DFT results

With LAK, we obtain for hexagonal platinum germanide (Pt2Ge) in P63/mmc, #194 a density of states N(E) averaged over approximately EF ± 0.2 eV of 0.464 states/eV per atom. Calculations on trigonal Hf2SeTe3 in P3m1, #156 (cell parameters taken from Mo2SeTe3) with PBE+D3(BJ) yield a density of states N(E) averaged over approximately EF ± 0.2 eV of 0.804 states/eV per atom. With LAK, we obtain for monoclinic tantalum niobium carbide (TaNb3C4) in C2/m, #12 (cell parameters taken from TaNb3N4) a density of states N(E) averaged over approximately EF ± 0.2 eV of 0.323 states/eV per atom. With PW91, we obtain for Ag4CuNiSb2 in Pmm2 a density of states N(E) averaged over approximately EF ± 0.2 eV of 0.359 states/eV per atom. With r2SCAN, we obtain for TiTaO4 in P-4m2 (at 4 GPa) a density of states N(E) averaged over approximately EF ± 0.2 eV of 0.413 states/eV per atom, an electron spin polarization in an energy window around EF of 79.19 % and a largest atomic spin magnetic moment of 0.613 Bohr magnetons. Calculations on orthorhombic Mg2Sn2STe3 in Pmmm, #47 (+1.5% equibiaxial strain in (001)) with PBEsol yield a density of states N(E) averaged over approximately EF ± 0.2 eV of 0.095 states/eV per atom, an E(ε) − E(0) of 3.481 meV per atom and an average of the two in-plane principal stresses (tension taken as positive) of 1.389 GPa. Calculations on cubic Th-Fe compound ThFe2 in Fd-3m, #227 (cell parameters taken from ThOs2) with AM05 yield a density of states N(E) averaged over approximately EF ± 0.2 eV of 1.245 states/eV per atom, an electron spin polarization in an energy window around EF of -52.28 % and a largest atomic spin magnetic moment of 2.052 Bohr magnetons. Calculations on orthorhombic iridium molybdenum oxide (IrMoO5) in Amm2, #38 ((001) plane strained biaxially by +1.6%, remaining dimensions unchanged) with r2SCAN yield a density of states N(E) averaged over approximately EF ± 0.2 eV of 0.261 states/eV per atom. With PBE, we obtain for rhombohedral tantalum molybdenum carbide (TaMoC2) in R-3m, #166 (under 9 GPa pressure) a density of states N(E) averaged over approximately EF ± 0.2 eV of 0.437 states/eV per atom and a Fermi-surface average of vF of 5.874 10⁵ m/s. Calculations on rhombohedral Hf4ZrCN4 in R3m, #160 (-1.2% uniaxial strain parallel to [1-100]) with PBEsol yield a density of states N(E) averaged over approximately EF ± 0.2 eV of 0.304 states/eV per atom. Calculations on tetragonal Ti2CN in P4/mmm, #123 (+1.5% equibiaxial strain in (100)) with WC yield a density of states N(E) averaged over approximately EF ± 0.2 eV of 0.328 states/eV per atom and a Fermi-surface average of vF of 5.820 10⁵ m/s. With PBE, we obtain for W5Mo2 in C2/m (-2.4% biaxial strain in the (010) plane, other dimensions held) a density of states N(E) averaged over approximately EF ± 0.2 eV of 0.507 states/eV per atom, an E(ε) − E(0) of 41.77 meV per atom and an average of the two in-plane principal stresses (tension taken as positive) of -18.18 GPa. With r2SCAN, we obtain for orthorhombic tantalum titanium carbide (Ta2TiC3) in Immm, #71 a density of states N(E) averaged over approximately EF ± 0.2 eV of 0.294 states/eV per atom. Calculations on tetragonal silver lithium oxide (AgLiO) in P4/mmm, #123 with PBE yield a density of states N(E) averaged over approximately EF ± 0.2 eV of 0.109 states/eV per atom, a Voigt–Reuss–Hill shear modulus of 33.57 GPa, a polycrystalline Young's modulus (Hill) of 87.96 GPa, an elastic stiffness constant C11 of 138.6 GPa, an elastic stiffness constant C12 of 9.80 GPa and an elastic stiffness constant C13 of 36.54 GPa. Calculations on tetragonal mercury copper arsenide (HgCuAs) in P4/nmm, #129 (under 3 GPa pressure) with vdW-DF-C09 yield a density of states N(E) averaged over approximately EF ± 0.2 eV of 0.333 states/eV per atom. With PBEsol, we obtain for trigonal magnesium cadmium zinc telluride (MgCdZnTe3) in P3m1, #156 a density of states N(E) averaged over approximately EF ± 0.2 eV of 0.347 states/eV per atom. With PBE, we obtain for orthorhombic Ru-Cu-Ni compound Ru2CuNi in Pmmm, #47 a density of states N(E) averaged over approximately EF ± 0.2 eV of 1.236 states/eV per atom and a Fermi-surface average of vF of 3.174 10⁵ m/s. With LDA, we obtain for rhombohedral Ti-Ru-Pt-Al compound Ti2Ru4PtAl3 in R3m, #160 (uniaxial [0001] strain of +3%, laterally clamped) a density of states N(E) averaged over approximately EF ± 0.2 eV of 0.357 states/eV per atom, an E(ε) − E(0) of 13.73 meV per atom and a stress along the uniaxial loading direction (positive for tension) of 10.41 GPa. Calculations on orthorhombic HFeS2 in Cmcm, #63 (under 3 GPa pressure) with LDA (remark: doubtful) yield a density of states N(E) averaged over approximately EF ± 0.2 eV of 0.730 states/eV per atom. Calculations on rhombohedral Pd-Au-Ag-Sn compound PdAuAgSn in R-3m, #166 with PBEsol yield a density of states N(E) averaged over approximately EF ± 0.2 eV of 0.328 states/eV per atom. Calculations on trigonal Fe-Ni compound Fe2Ni in P-3m1, #164 with PBE yield a density of states N(E) averaged over approximately EF ± 0.2 eV of 0.964 states/eV per atom, a Fermi-surface average of vF of 3.041 10⁵ m/s, an electron spin polarization in an energy window around EF of -65.94 %, a largest atomic spin magnetic moment of 2.616 Bohr magnetons and a structural energy difference relative to the I4/mmm form of 58.54 meV per atom. Calculations on monoclinic ZrTi3Si3Ge in Pm, #6 (+2.4% equibiaxial strain in (001)) with r2SCAN yield a density of states N(E) averaged over approximately EF ± 0.2 eV of 0.367 states/eV per atom, an E(ε) − E(0) of 14.63 meV per atom and an average of the two in-plane principal stresses (tension taken as positive) of 6.136 GPa. Calculations on orthorhombic Ti-W compound TiW4 in Fmmm, #69 with PBEsol yield a density of states N(E) averaged over approximately EF ± 0.2 eV of 0.681 states/eV per atom. With r2SCAN, we obtain for monoclinic titanium iridium palladium silicide (TiIrPd2Si4) in Pm, #6 a density of states N(E) averaged over approximately EF ± 0.2 eV of 0.248 states/eV per atom.